CuAu-I ordered InGaAs2 (space group P-4m2) by r²SCAN+rVV10 -> mean net atomic charge of In from Bader analysis 0.82 e, mean net atomic charge of Ga from Bader analysis 0.77 e, mean net atomic charge of As from Bader analysis -0.80 e